At the r2SCAN+U level, Ba2Co2O5 (P21/c) shows an atomic volume of 15.8 A^3/atom.